Simulation summary

formula & case & theory & remark & result \\
\hline
C on N's site with added H near the interface of pseudomorphic Al0.25Ga0.75N on GaN(0001) & 3.6 Å into the Al0.25Ga0.75N from interface 1, the Ga face, (0001), of GaN against Al0.25Ga0.75N & HISS & one site in one model; not checked against measurements & H binding energy at fixed charge state q = 0 (free-atom reference, positive = bound) 3.49 eV; H binding energy Eb (free-atom reference, EF at the GaN VBM, positive = bound) 3.04 eV; hydrogen binding energy referenced to the isolated atom (Fermi energy at the center of the GaN bandgap, positive if favorable) 2.74 eV; Eb vs. free H atom (EF = Ec of GaN, > 0 if bound) 0.71 eV \\
F on N's site with added H near the interface of SiO2 on the polar faces of GaN & 3.2 Å into the GaN from interface 1, the Ga face, (0001), of GaN against SiO2 & DFT (r2SCAN) & one site in one model; an unsure charge correction; its depth differs with its charge; not checked against measurements & H binding energy Eb (free-atom reference, EF at the GaN VBM, positive = bound) 2.47 eV \\
complex of a Si vacancy and added H near the a-SiO2/a-InGaZnO4 heterointerface & 1.8 Å into the amorphous SiO2 from interface 1 & HISS & one site in one model; includes a wider rearrangement of the stack; not checked against measurements & H binding energy at fixed charge state q = +1 (free-atom reference, positive = bound) 5.63 eV; H binding energy at fixed charge state q = 0 (free-atom reference, positive = bound) 4.67 eV; H binding energy at fixed charge state q = -1 (free-atom reference, positive = bound) 5.19 eV; binding energy with respect to atomic H (positive = exothermic binding) at EF = EV + Eg/2 of amorphous InGaZnO4 5.63 eV \\
oxygen-vacancy–hydrogen complex near the interface of an amorphous HfO2 film on amorphous Al2O3 & 5.0 Å into the amorphous Al2O3 from interface 1 & DFT (r2SCAN) & one site in one model; the defect moves or rebonds away from this site; an unsure charge correction; a lower structure may be missing; the passivant doesn't stay bonded at the defect; includes a wider rearrangement of the stack; its depth differs with its charge; not checked against measurements & energy required to remove the H atom to a free atom, with the Fermi level at the VBM of amorphous HfO2 4.52 eV; binding energy with respect to atomic H (positive = exothermic binding) at EF = EV + Eg/2 of amorphous HfO2 2.30 eV \\
dangling bond on a Ga atom bonded to three N, with H added, near the interface of Si3N4 on the polar orientations of Al0.25Ga0.75N & 0.6 Å into the Al0.25Ga0.75N from interface 1, the metal face, (0001), of Al0.25Ga0.75N against Si3N4 & hybrid DFT (HSE06) & one site in one model; the defect moves or rebonds away from this site; a lower structure may be missing; not checked against measurements & Eb vs. free H atom (EF = Ec of Al0.25Ga0.75N, > 0 if bound) 2.19 eV \\
substitutional C on an O site with added H near the amorphous Al2O3/amorphous InGaZnO4 interface & 6.9 Å into the amorphous InGaZnO4 from interface 1 & hybrid DFT (HSE06) & one site in one model; includes a wider rearrangement of the stack; an unsure charge correction; its depth differs with its charge; not checked against measurements & H binding energy at fixed charge state q = +4 (free-atom reference, positive = bound) 0.45 eV \\
•N≡Ga3 dangling bond with an added H, near the interface of Si3N4 on polar-face GaN & 1.0 Å into the GaN from interface 2, the N face, (000-1), of GaN against Si3N4 & hybrid DFT (HSE06) & one site in one model; the defect moves or rebonds away from this site; a lower structure may be missing; not checked against measurements & hydrogen binding energy referenced to the isolated atom (Fermi energy at the center of the GaN bandgap, positive if favorable) 3.51 eV; Eb vs. free H atom (EF = Ec of GaN, > 0 if bound) 1.90 eV \\
complex of a Ga vacancy and added H near the a-HfO2/a-InGa3Zn2O8 heterointerface & 3.0 Å into the amorphous InGa3Zn2O8 from interface 1 & hybrid DFT (HSE06) & one site in one model; the defect moves or rebonds away from this site; includes a wider rearrangement of the stack; the passivant doesn't stay bonded at the defect; not checked against measurements & H binding energy at fixed charge state q = +3 (free-atom reference, positive = bound) 5.11 eV \\
B on Si's site with added H near the interface of Si3N4 on Si(001) & 0.7 Å into the Si from interface 1 & DFT (r2SCAN) & one site in one model; includes a wider rearrangement of the stack; not checked against measurements & H binding energy at fixed charge state q = +1 (free-atom reference, positive = bound) 2.10 eV; H binding energy at fixed charge state q = 0 (free-atom reference, positive = bound) 2.88 eV; H binding energy at fixed charge state q = -1 (free-atom reference, positive = bound) 1.93 eV; E_bind (isolated H atom reference, EF = E_VBM(Si), > 0 if bound) 2.74 eV; H binding energy with respect to the isolated atom, Fermi energy at the centre of the Si band gap (positive if binding is favourable) 2.81 eV; binding energy Eb with respect to a free H atom (EF at the Si CBM, Eb > 0 if bound) 2.43 eV \\
N on Si's site with added H near the interface of nitrided SiO2 on Si(001) & 7.6 Å into the Si from interface 1 & hybrid DFT (HSE06) & one site in one model; not checked against measurements & H binding energy at fixed charge state q = +1 (free-atom reference, positive = bound) 2.22 eV \\
oxygen-vacancy–hydrogen complex near the interface of an amorphous ZrO2 film on amorphous Al2O3 & 0.6 Å into the amorphous ZrO2 from interface 1 & HISS & one site in one model; a nearby site is lower; a lower state of another sort isn't counted; not checked against measurements & H binding energy at fixed charge state q = +1 (free-atom reference, positive = bound) 3.27 eV \\
substitutional N on an O site with added H near the amorphous Al2O3/amorphous InGaZn4O7 interface & 0.3 Å into the amorphous Al2O3 from interface 1 & hybrid DFT (HSE06) & one site in one model; not checked against measurements & H binding energy at fixed charge state q = +1 (free-atom reference, positive = bound) 4.14 eV; H binding energy at fixed charge state q = -1 (free-atom reference, positive = bound) -0.07 eV; binding energy with respect to atomic H (positive = exothermic binding) at EF = EC of amorphous InGaZn4O7 3.28 eV \\
complex of hydrogen with silicon-site phosphorus close to where Al2O3 meets (001)-oriented Si & 3.2 Å into the Si from interface 1, the upper (001) face of Si against Al2O3 & HISS & one site in one model; includes a wider rearrangement of the stack; not checked against measurements & H binding energy at fixed charge state q = +1 (free-atom reference, positive = bound) 0.92 eV \\
an O vacancy with added H near the interface of monoclinic HfO2(001) on amorphous SiO2 & 0.7 Å into the monoclinic HfO2 from interface 1 & HISS & one site in one model; the defect moves or rebonds away from this site; the passivant doesn't stay bonded at the defect; a nearby site is lower; a lower state of another sort isn't counted; its depth differs with its charge; not checked against measurements & H binding energy at fixed charge state q = +2 (free-atom reference, positive = bound) 0.33 eV \\
As on Si's site with added H near the HfO2/SiO2/Si0.75Ge0.25(001) interface, with Si0.75Ge0.25 strained to Si & 3.1 Å into the Si0.75Ge0.25 from interface 1, the upper (001) face of Si0.75Ge0.25 against SiO2 & HISS & one site in one model; not checked against measurements & H binding energy at fixed charge state q = +1 (free-atom reference, positive = bound) 0.77 eV \\
an O vacancy with added H near the interface of orthorhombic Hf0.5Zr0.5O2(100) on amorphous SiO2 & 3.0 Å into the orthorhombic Hf0.5Zr0.5O2 from interface 1 & DFT (r2SCAN) & one site in one model; a nearby site is lower; a lower state of another sort isn't counted; not checked against measurements & binding energy (positive if bound) relative to a free H atom (Fermi level at mid-gap of orthorhombic Hf0.5Zr0.5O2) 2.62 eV \\